DFT results

| Formula | Symmetry | System | Functional | Energy of formation [eV per atom] | measured |
|---|---|---|---|---|---|
| PaInO$_4$ | P2/c | - | r2SCAN+rVV10 | -3.06 | - |
| CuAgCs$_2$F$_8$ | Immm | - | r2SCAN+rVV10 | -2.07 | - |
| fergusonite holmium orthotantalate | C2/c | - | HSE06 | -3.40 | - |
| sodium chromate(VI) | P-3m1 | - | r²SCAN | -2.02 | Na2CrO4 (Cmcm): formation enthalpy -1342.2 kJ/mol (298 K) |
| Ni$_2$Te | P4/nmm | - | r2SCAN+rVV10 | -0.04 | - |
| ScRbCl$_3$ | Imma | - | r2SCAN+rVV10 | -2.27 | - |
| CoNaGeO$_4$ | C2/m | no spin | r²SCAN | -1.51 | - |
| TlAg3Te2 | P-6 | - | PBE | -0.11 | - |
| Ba2YGaTe5 | Cmc21 | - | r²SCAN | -1.55 | - |
| AgLu$_5$Se$_8$ | C2/m | - | r2SCAN+rVV10 | -1.84 | - |
| V$_2$LiF$_6$ | P-31c | - | r2SCAN+U | -3.15 | - |
| MoKrCl3 | P63/mmc | - | r²SCAN | -0.97 | - |
| Be$_4$PtIr$_3$La | I4mm | - | r²SCAN | -0.67 | - |
| Pd$_{2}$I$_{5}$Br | Fdd2 | - | r2SCAN+rVV10 | -0.22 | - |
| ZnCoGe | P4/nmm | - | r²SCAN | -0.05 | - |
| AlMn$_2$NaTe$_4$ | I-42m | - | r2SCAN+rVV10 | -0.65 | - |
| AlPO4 | Cmcm | - | r²SCAN | -2.81 | AlPO4 (phase not stated): formation enthalpy -1733.8 kJ/mol (single crystal, 298 K) |
| RuTl$_2$Br$_6$ | C2/m | - | r²SCAN | -0.70 | - |
| ScCs$_2$Br$_5$ | P4/mmm | - | r2SCAN+rVV10 | -2.04 | - |
| InCu$_2$Li$_2$ | P4$_1$2$_1$2 | - | r²SCAN | -0.06 | - |
| ZrGa2 | Cmmm | - | r²SCAN | -0.62 | - |
| lutetium hafnate | P1 | - | r²SCAN | -3.81 | - |
| Sr$_4$Ni$_2$O$_{11}$As$_2$ | R-3m | - | r²SCAN | -2.21 | - |
| rubidium germanium tribromide | Pna2$_1$ | - | r2SCAN+rVV10 | -1.19 | - |